Simulation summary

According to HSE06 (partly with r2SCAN force constants) + T-matrix and Boltzmann transport, a magnesium-for-silicon substitution (MgSi) in 4H-SiC (1×10²⁰ cm⁻³ defects of charge -2 on quasi-cubic Si sites of the 4H lattice, ignoring scattering by free carriers) (remark: the same calculation in r2SCAN missed its lab check on dopants that give free carriers; the defect's scattering is probably a little low) has a lattice thermal conductivity at 300 K (perpendicular to c) of 336 W/(m K) and a lattice thermal conductivity at 300 K (along c) of 286 W/(m K). At the HSE06 (partly with r2SCAN force constants) + T-matrix and Boltzmann transport level, Bi on Al's site in wurtzite AlN in P63mc (neutral, 1e20 defects/cm³, averaged over directions) (remark: the same calculation in r2SCAN missed its lab check) shows a lattice thermal conductivity at 300 K (with only the defect's mass change) of 118 W/(m K) and a lattice thermal conductivity at 300 K (with only the defect's force-constant change) of 137 W/(m K).